HISS predicts that the C_O–La_Hf complex in monoclinic HfO2 (on the O site with 3 Hf neighbours at a mean 2.08 Å, net spin 1 μB at charge +2 and 2 μB at charge +1, in a metastable form at charge +2) (remark: it has rearranged away from the named sites; one charge is never the lowest (negative U); the host also self-traps holes; such values missed their lab check) has an emission linewidth at 0 K for hole capture by the +1 charge state of 0.55 eV. r2SCAN gives the Ca_Al–Va_N complex in wurtzite AlN (net spin 0 μB at charge 0 and 1 μB at charge -1) (remark: such values missed their lab check) an emission linewidth at 0 K for hole capture by the -1 charge state of 0.53 eV. r2SCAN gives the Ge_C–H_i complex in diamond (C) (net spin 1 μB at charge 0 and 0 μB at charge -1, in a metastable form at charge 0) (remark: the pair isn't bound at some charges; such values missed their lab check) a luminescence band width at 0 K for capture of an electron by the defect with charge 0 of 0.25 eV and an emission linewidth at 0 K for hole capture by the -1 charge state of 0.23 eV. HISS gives vanadium (V, which isn't a vacancy) on Si's site next to interstitial H in 4H-SiC (P63mc) (on the quasi-cubic site of Si, net spin 1 μB at charge -1 and 2 μB at charge -2) (remark: such values missed their lab check) a luminescence band width at 0 K for capture of an electron by the defect with charge -1 of 0.45 eV and an emission linewidth at 0 K for hole capture by the -2 charge state of 0.45 eV. r2SCAN gives the Zr_i defect in monoclinic ZrO2 (net spin 1 μB at charge +1 and 0 μB at charge 0) (remark: the host also self-traps holes; such values missed their lab check) an emission linewidth at 0 K for hole capture by the 0 charge state of 0.43 eV. HISS predicts that the Va_O–Va_Zr complex in HfZrO4 (Pc, no. 7) (on the O site with 2 Hf + 1 Zr neighbours at a mean 2.11 Å, net spin 1 μB at charge +1 and 0 μB at charge 0, in a metastable form at charge 0) (remark: such values missed their lab check) has a luminescence band width at 0 K for capture of an electron by the defect with charge +1 of 0.64 eV. HSE06 gives the Os_Ga defect in monoclinic Ga2O3 (on the Ga site with 6 O neighbours at a mean 2.00 Å, net spin 3 μB at charge +2 and 2 μB at charge +1) (remark: such values missed their lab check) a luminescence band width at 0 K for capture of an electron by the defect with charge +2 of 0.53 eV. DD-r2SCAN gives vanadium (V, which isn't a vacancy) on Zn's site in wurtzite ZnO (P63mc) (net spin 0 μB at charge +3 and 1 μB at charge +2) (remark: such values missed their lab check) a luminescence band width at 0 K for capture of an electron by the defect with charge +3 of 0.56 eV. r2SCAN gives the Zr_Y defect in cubic Y2O3 (on the Y site with 6 O neighbours at a mean 2.28 Å, net spin 0 μB at charge +1 and 1 μB at charge 0, in a metastable form at charge +1) (remark: the host also self-traps holes; such values missed their lab check) an emission linewidth at 0 K for hole capture by the 0 charge state of 0.55 eV. DD-r2SCAN predicts that the Ir_Ti defect in rutile (TiO2) (net spin 0 μB at charge -1 and 1 μB at charge -2) (remark: depends on the cell's size; the host also self-traps holes; such values missed their lab check) has an emission linewidth at 0 K for hole capture by the -2 charge state of 0.47 eV. HSE06 gives the Ti_Si–Va_N complex in beta-Si3N4 (on the N site with 3 Si neighbours at a mean 1.74 Å, net spin 1 μB at charge -2 and 2 μB at charge -3) (remark: the spin is unsure; such values missed their lab check) an emission linewidth at 0 K for hole capture by the -3 charge state of 0.53 eV. r2SCAN predicts that the Ti_In–Va_In complex in bixbyite In2O3 (on the In site with 6 O neighbours at a mean 2.18 Å and the In site with 6 O neighbours at a mean 2.19 Å, net spin 1 μB at charge -1 and 0 μB at charge -2, in a metastable form at charge -1) (remark: one charge is never the lowest (negative U); the host also self-traps holes; such values missed their lab check) has an emission linewidth at 0 K for hole capture by the -2 charge state of 0.31 eV. HISS gives the Ag_Ga defect in zinc-blende GaP (F-43m, no. 216) (net spin 1 μB at charge -1 and 0 μB at charge -2) (remark: such values missed their lab check) a luminescence band width at 0 K for capture of an electron by the defect with charge -1 of 0.15 eV and an emission linewidth at 0 K for hole capture by the -2 charge state of 0.14 eV. HISS predicts that the P_Si–Sn_Si complex in low quartz (SiO2) (net spin 1 μB at charge 0 and 0 μB at charge -1, in a metastable form at charge -1) (remark: such values missed their lab check) has a luminescence band width at 0 K for capture of an electron by the defect with charge 0 of 0.62 eV and an emission linewidth at 0 K for hole capture by the -1 charge state of 0.60 eV. HISS gives Co on Si's site in Si2N2O (Cmc21) (net spin 4 μB at charge -1 and 3 μB at charge -2) (remark: such values missed their lab check) a luminescence band width at 0 K for capture of an electron by the defect with charge -1 of 0.59 eV and an emission linewidth at 0 K for hole capture by the -2 charge state of 0.59 eV. HSE06 gives C on Si's site next to N on Si's site in diamond cubic Si (Fd-3m) (net spin 1 μB at charge 0 and 0 μB at charge -1) (remark: such values missed their lab check) a luminescence band width at 0 K for capture of an electron by the defect with charge 0 of 0.15 eV and an emission linewidth at 0 K for hole capture by the -1 charge state of 0.15 eV.